Computed values

Q: What does r2SCAN+U give for MgCrF₅ (P2₁/c, No. 14)?
A: The elastic modulus c44 is 31.1 GPa, the elastic modulus c55 is 37.7 GPa, the elastic modulus c66 is 71.5 GPa, the elastic modulus c15 is -4.3 GPa, the elastic modulus c25 is 6.6 GPa and the elastic modulus c35 is -19.6 GPa.

Q: What does r2SCAN meta-GGA give for AgBSe₂ (C2/c, No. 15)?
A: The elastic modulus c44 is 17.5 GPa, the elastic modulus c55 is 46.9 GPa, the elastic modulus c66 is 15.5 GPa, the elastic modulus c15 is -8.1 GPa, the elastic modulus c25 is 4.7 GPa and the elastic modulus c35 is -25.7 GPa.